Formula & Space group & System & Method & Remark & Result \\
\hline
HCOOH on PF3-precovered Rh(111) (3.0 PF3/nm²) & - & in-plane cell area 1.01 nm² & rev-vdW-DF2 & - & q_Bader(ads) 0.01 e; work function shift upon adsorption -0.47 eV; highest unscaled harmonic adsorbate frequency ω_max 3017 cm^-1 \\
osmium & #194 & substitutional magnesium (MgOs) & RPBE on r2SCAN geometries & not checked against measurements & dissolution energy of Mg, referenced to bulk Mg 1.11 eV \\
gas-phase abstraction channel Co(tmeda)Cl2 + OH → Co(CH3N(CH3)CH2CHN(CH3)CH3)Cl2 + H2O & - & tmeda: tetramethylethylenediamine & transition-state theory with Eckart tunneling on r2SCAN-D4//ωB97X-D3(BJ) & not checked against measurements; spin-contaminated; part of the path wasn't followed, so the barrier may be higher; a far lower saddle may exist & log10(k∞/cm³ molecule⁻¹ s⁻¹) at 100 °C -9.9; log10(k∞/cm³ molecule⁻¹ s⁻¹) at 200 °C -10.5; log10(k∞/cm³ molecule⁻¹ s⁻¹) at 300 °C -10.8; log10(k∞/cm³ molecule⁻¹ s⁻¹) at 400 °C -11.0 \\
first transition state in the aqueous oxidation of the Si-Si bond of Si(OH)3-SiH2F (a cluster model of silicon) by peracetic acid & - & 3 further explicit waters, etchant at 1 mol/L, multistep oxidation; at this point: Si-O forms and H transfer & ωB97M-V/SMD//B3LYP-D4 & - & Wiberg bond index of the Si–Si bond to the leaving group 0.86; IAO net charge q(Si) of the central atom 1.52 e; leaving Si atom charge (IAO) 0.79 e \\
amorphous oxide of In and Ga in the atomic ratio 3:1 & - & In atom (bonded to 6 O; 3.90 Å from the defect) at an O vacancy (charge 0; the missing O was bonded to 4 In; nearest metals In at 1.7 Å, In at 2.2 Å, In at 2.4 Å, In at 2.8 Å and In at 3.3 Å) & HSE06 on r2SCAN geometries & such values missed their lab check, which had only other elements; a learned potential made the glass; it may ionize in a larger cell & ¹¹⁵In quadrupolar coupling constant C_Q -196 MHz \\
beta-carborundum & - & calcium at the carbon position (CaC), 1E20 defects/cm3 of charge +2, Ca relaxes away from the ideal site, phonon scattering by carriers not included & PBEsol (partly with r2SCAN force constants) + T-matrix and Boltzmann transport & the same calculation in r2SCAN missed its lab check on dopants that give free carriers; the defect's scattering is probably a little low; may not be converged in the phonon mesh; from a small supercell, whose images affect the defect strongly & loss of lattice thermal conductivity (LTC) at 300 K 65 %; defect-induced thermal resistivity at 300 K 3.9 m K/kW \\
the gas-phase dissociative ionization e⁻ + Te(OH)(OtBu) → Te(OH) + OtBu⁺ (rearranged) + 2 e⁻ & - & - & CCSD(T)//ωB97X-D3(BJ) & not checked against measurements & thermochemical reaction threshold ΔE(0 K) 8.49 eV \\
oxidative addition Pt(CH3)2(g) + HBr(g) → PtH(CH3)2Br(g) & - & - & collision theory for hard spheres 5 Å across & not checked against measurements; no saddle was found, and the real rate may be far lower; may be far slower at low pressure & log10 of an upper bound on the high-pressure-limit rate coefficient in cm³ molecule⁻¹ s⁻¹ at 100 °C -9.5; log10 of an upper bound on the high-pressure-limit rate coefficient in cm³ molecule⁻¹ s⁻¹ at 200 °C -9.5; log10 of an upper bound on the high-pressure-limit rate coefficient in cm³ molecule⁻¹ s⁻¹ at 300 °C -9.5; log10 of an upper bound on the high-pressure-limit rate coefficient in cm³ molecule⁻¹ s⁻¹ at 400 °C -9.4 \\
reaction Si3H8* → SiH3SiHSiH3* + H* on Si-terminated TaSi2(10-12) precovered with 7.9 CH3 per nm² & - & in-plane cell area 1.53 nm² & RPBE//rev-vdW-DF2 & the surface itself rearranges; the layer rearranges into a lower form than its reference; an adsorbed state may be short-lived; it may split as it lands; the layer has a lower arrangement that the search missed; the saddle has no imaginary mode on a rigid slab; counts from the reactant's rearranged layer; the top may be too high, as its layer is in a higher form than the reactant's; the saddle is mainly another motion than the bond's breaking; further bonds break past the saddle; the reactant is unbound in this method, so this means little & ETS − EIS, with the adsorbed reactant as initial state 3.01 eV \\
non-crystalline GeSe & - & reaction Ge-Ge + HCl → Ge-Cl + H-Ge of one molecule with one Ge-Ge bond, d(Ge–Ge) = 2.5 Å for a single typical bond, attacked Ge: 3 Se, 1 Ge, leaving Ge: 4 Ge at 82/107/112° to the bond & r2SCAN on r2SCAN+rVV10 geometries & barely checked against measurements; a learned potential made the glass; other bonds change too; probably about 0.2 eV too low, to judge by coupled cluster on molecules & transition-state energy relative to the gas-phase molecule and pristine glass 1.92 eV; energy barrier relative to the most stable pre-reaction complex at the bond 1.10 eV \\
ZB gallium monoarsenide & - & complex of a gallium vacancy defect and zinc at the gallium position (VGa–ZnGa), net spin moment: 2 μB for charge 0, 1 μB for charge -1 & DFT-HSE06 & the same atoms are lower as another defect; it has rearranged away from the named sites & mass-weighted atomic displacement between the relaxed 0 and -1 charge states 12.78 amu^½ Å; largest single-atom relaxation between charge states 0 and -1 1.23 Å \\
(101)-oriented alpha-cristobalite SiO2 with 4.9 Q3 Si-OH surface sites per nm² & - & band of the O-H stretch of weakly hydrogen-bonded OH bonded to Si (2 modes per cell) at the reacting site after the step O-H* + HfCl4 → O-HfCl3* + HCl, in-plane cell area of 1.6 nm² & r2SCAN+rVV10 & the product may have lower forms & ⟨d⟩ of the stretching bonds 0.963 Å; longitudinal Cartesian force constant between the bonded atoms 49.1 eV/Å²; dHB(H···Cl/O) 2.54 Å \\
zinc- and hafnium-codoped wurtzite AlN, with 16.7% and 16.7% of cation sites occupied, respectively & - & (0001) thin film, in-plane biaxial strain +1%, one Al32Zn8Hf8N48 quasirandom supercell, homogeneous ferroelectric switching along the path through the planar h-BN-like configuration & r2SCAN+rVV10 & - & mean anion displacement relative to the cations 1.089 Å; Z* of an anion averaged over its travel -3.00 e \\
Ru substituting for Ni at the Σ3 (111)[1-10] symmetric tilt grain boundary in CsCl-type NiAl & - & number of solute atoms per unit GB area = 3.52 nm⁻² & DFT-r2SCAN & - & closest Ru-Al approach 2.51 Å; closest Ru-Ni approach 2.78 Å; net atomic charge of the Ru solute from Bader analysis -2.86 e; segregation-induced normal expansion of the grain boundary, relative to the undecorated boundary 0.05 Å \\
Pca2₁ ZrO2 with 3.12% Zn on cation sites, compensated by vacancies on 1.56% of O sites & - & (111)-oriented film at 0% biaxial strain, single Zr31ZnO63 special quasirandom structure, lowest unconstrained polarization-switching path found for 32 formula units & r2SCAN+rVV10 & not checked against measurements & energy barrier for polarization reversal 25.0 meV per formula unit \\
a-InGaZnO4 (cooling rate 3 K/ps) & - & Ga atom (bonded to 4 O; 3.30 Å from the defect) at an O vacancy (charge 0; the missing O was bonded to 1 In, 1 Ga and 1 Zn; nearest metals Zn at 1.5 Å, In at 1.6 Å, Ga at 2.6 Å, Ga at 3.3 Å and In at 3.7 Å) & DFT-r2SCAN & such values missed their lab check; a learned potential made the glass & ⁷¹Ga QCC (C_Q) 23.6 MHz; electric field gradient asymmetry parameter 0.39 \\
bare alpha-Al2O3 (0001) & - & F atom (bonded to Ti, and to Al of the surface; one of 3 alike) of intact adsorbed TiF4, surface coverage 0.73 nm⁻² & HSE06 ΔSCF on r2SCAN+rVV10 geometries & not checked against measurements; partly dissociated, with a bond stretched by over 18% & F 1s core-electron binding energy shift (ΔCEBE) relative to F bound to Ti in an isolated TiF4 molecule -1.69 eV \\
(10-14) surface of MnCl2 & - & reaction Mn* + 2 Cl* + 2 CNCH3(g) → Mn vacancy + MnCl2(CNCH3)2(g) at a top Mn atom (originally bonded to 5 Cl), surface area of 1.58 nm² per cell & HSE06-D3(BJ)//r2SCAN+rVV10 & not checked against measurements & overall reaction energy per removed atom 1.28 eV \\
wolfram & #223 & chlorine interstitial (Cl_i), in 1 bar HCl + 1 bar H2, provided no compound precipitates & DFT-r2SCAN & not checked against measurements & log10 of the chlorine solubility (atoms per host atom) at 100 °C -104.8; log10 of the chlorine solubility (atoms per host atom) at 400 °C -60.6; log10 of the chlorine solubility (atoms per host atom) at 800 °C -40.0 \\
a-InGaZnO (In:Ga:Zn = 2:1:3) & - & In atom (bonded to 5 O; 3.60 Å from the defect) at an O vacancy holding one H (charge +1; as H on metal; the missing O was bonded to 1 Ga and 2 Zn; nearest metals Ga at 1.8 Å, Zn at 1.9 Å, Zn at 2.1 Å, Zn at 2.9 Å and Ga at 3.3 Å) & DFT-r2SCAN & such values missed their lab check, which had only other elements; a learned potential made the glass & ¹¹⁵In quadrupolar coupling constant C_Q -222 MHz; electric field gradient asymmetry parameter 0.70 \\
bare TiN(100) & - & ordered monolayer of the alcohol C12H26O (R-OH → RO* + ½ H2, R = dodecyl), 3.2 molecules per nm², 2 per cell & rev-vdW-DF2 & this kind of calculation missed its lab check; such tilts were far too large & average tail tilt angle from the surface normal 57 ° \\
SiH2(NHtBu)2 adsorbed on hydroxylated wurtzite ZnO(0001), with 5.6 bridging OH per nm² & - & molecular adsorbate, areal density 0.69 nm⁻² & r2SCAN+rVV10 & the slab has an unscreened polarization field; a bond of the surface opens & total Bader charge summed over the adsorbate atoms, net of nuclear charge 0.29 e; adsorption-induced vacuum level shift 0.84 eV \\
initially clean monoclinic WO3(001) with 1.8 O atoms per nm² replaced by S & - & reaction O(surface) + 1/2 S2(g) → S(surface) + 1/2 O2(g), surface area of 1.08 nm² per cell & rev-vdW-DF2//r2SCAN+rVV10 & not checked against measurements & integral reaction energy at this coverage, averaged from zero coverage 1.74 eV \\
InP (space group F-43m) doped with 3.1×10²⁰ cm⁻³ Ca occupying 1.56% of the In sublattice & - & neutral dopants in a periodic supercell, lattice constants fixed at the undoped r2SCAN+rVV10 values, without SOC & LAK on r2SCAN geometries & not checked against measurements & zone-folding-corrected Fermi velocity ratio vF(doped)/vF(undoped band) 0.84; Fermi-surface spectral weight of the unfolded band 87 %; site-projected band weight on Ca (Fermi surface) 1.7 %; Fermi-surface band character from the original atom on the dopant site, before substitution 0.4 % \\